{"formula": "Co₄MnTa(100) slab", "sg": "#216", "xc": "r²SCAN", "electron work function [eV]": 4.3}
{"formula": "CuHfGeAs(113) slab", "sg": "#129", "xc": "r²SCAN", "electron work function [eV]": 4.6}
{"formula": "Sn₂Ba(011̄1) slab", "sg": "#164", "xc": "r²SCAN", "electron work function [eV]": 3.7}
{"formula": "RhCu2Ga7", "sg": "P4/mnc", "case": "(101) surface", "xc": "r²SCAN", "electron work function [eV]": 4.2}
{"formula": "ZrGdB₄(112̄4) slab", "sg": "#191", "xc": "r²SCAN", "electron work function [eV]": 3.3}
{"formula": "Hf₂ScN₃(101̄2) slab", "sg": "#164", "xc": "r2SCAN+rVV10", "electron work function [eV]": 2.0}
{"formula": "Co₄Fe₃(107) slab", "sg": "#139", "xc": "r²SCAN", "electron work function [eV]": 4.9}
{"formula": "Al₃RhCa₂(213̄0) slab", "sg": "#194", "xc": "r²SCAN", "electron work function [eV]": 3.3}
{"formula": "PbGe3", "sg": "P-4m2", "case": "(110) surface", "xc": "r²SCAN", "electron work function [eV]": 4.4}
{"formula": "Al₂Cu₃Pd₄(109) slab", "sg": "#139", "xc": "r²SCAN", "electron work function [eV]": 4.8}
{"formula": "NiY₄S₃(121) slab", "sg": "#13", "case": "no spin", "xc": "r²SCAN", "electron work function [eV]": 3.0}
{"formula": "WTi(111) slab", "sg": "#65", "xc": "r²SCAN", "electron work function [eV]": 4.6}
{"formula": "Cd₂Ag₃(211̄) slab", "sg": "#12", "xc": "r²SCAN", "electron work function [eV]": 4.4}
{"formula": "Er3Tl", "sg": "Pnma", "case": "(110) surface", "xc": "r²SCAN", "electron work function [eV]": 3.6}
{"formula": "Hf₂Si (dihafnium silicide)", "sg": "#140", "case": "(332) slab", "xc": "r2SCAN+rVV10", "electron work function [eV]": 4.2}
{"formula": "CsCl-type PtSc(211) slab", "xc": "r²SCAN", "electron work function [eV]": 3.4}
{"formula": "BiHg₈(101) slab", "sg": "#2", "xc": "r2SCAN+rVV10", "electron work function [eV]": 4.3}
{"formula": "ZrHf₄N₄(310) slab", "sg": "#87", "xc": "r²SCAN", "electron work function [eV]": 2.8}
{"formula": "Sm₂Li₂Si₃(011) slab", "sg": "#63", "xc": "r²SCAN", "electron work function [eV]": 3.2}
{"formula": "Sc₅SeS₄(101̄7) slab", "sg": "#166", "xc": "r²SCAN", "electron work function [eV]": 3.1}
{"formula": "Ni₄MgCa(110) slab", "sg": "#216", "xc": "r²SCAN", "electron work function [eV]": 3.5}
{"formula": "Ir₃Ni₈(312̄) slab", "sg": "#12", "xc": "r²SCAN", "electron work function [eV]": 5.1}
{"formula": "Ni₆WV(113) slab", "sg": "#123", "xc": "r²SCAN", "electron work function [eV]": 4.8}
{"formula": "Ta₂B (ditantalum boride)", "sg": "#140", "case": "(211) slab", "xc": "r²SCAN", "electron work function [eV]": 4.5}